Computed values

## FeNiB [Fmmm], -3% biaxial strain in the (010) plane
WC results
density of states within about 0.2 eV of the Fermi level: 0.841 states/eV per atom
spin polarisation near the Fermi level: -9.40 %
largest spin moment on one atom: 1.618 μB